DFT results

I2 stacking fault on (0001) in a random wurtzite Ga0.833In0.167N alloy, no segregation | r²SCAN (remark: this method missed its lab check) | fault energy: 61.9 mJ/m²